Computed values

At the r2SCAN level, the (001) surface of LaP5 (P21/m) (ending in La over P) shows a specific surface energy of 0.58 J/m2.
According to r2SCAN, a (100)-oriented surface of Rh2LaCaN2 (P-4m2, #115) (half a plane of CaLaN termination above Rh2N) has a specific surface energy of 1.57 J/m2.
According to r2SCAN, a (100)-oriented surface of MnBiS2Cl (Pnma, #62) (half a plane of S termination above Bi) has a specific surface energy of 0.30 J/m2.
According to r2SCAN, a (10-10)-oriented surface of Ti3GaN2 (P6_3/mmc, #194) (0.5 Ga (out of GaTi) termination above Ti (out of TiN), N (out of TiN), Ga0.5Ti (out of GaTi) and TiN) has a specific surface energy of 1.69 J/m2.
At the r2SCAN level, a (001)-oriented surface of Ga6AgSr (P4/mmm, #123) (half a plane of Sr termination above Ga) shows a specific surface energy of 1.05 J/m2.
According to r2SCAN, a (100)-oriented surface of fluorite-type Sn2Pt (half a plane of Pt termination above 2 Sn) has a specific surface energy of 0.78 J/m2.
At the r2SCAN level, a (100)-oriented surface of MnP-type PtSi (Si termination above 2 Pt) shows a specific surface energy of 1.60 J/m2.
At the r2SCAN+rVV10 level, a (100)-oriented surface of Sn2Te5 (C2/m, #12) (SnTe termination above Te) shows a specific surface energy of 0.20 J/m2.
At the r2SCAN+U level, a (100)-oriented surface of V2FeAg3O8 (C2/c, #15) (AgO (out of AgVO2) termination above VO (out of AgVO2) and O) shows a specific surface energy of 0.75 J/m2.
According to r2SCAN, a (102)-oriented surface of AgLaOS (P4/nmm, #129) (AgO termination above S) has a specific surface energy of 0.68 J/m2.
According to r2SCAN, a (100)-oriented surface of Cs3PuO4(OH)2·3H2O (C2/c, #15) (half a plane of CsO termination above H) has a specific surface energy of 0.27 J/m2.
At the r2SCAN+rVV10 level, a (001)-oriented surface of Mn3Cs2Te4 (Ibam, #72) (half a plane of Cs termination above 2 Te) shows a specific surface energy of 0.34 J/m2.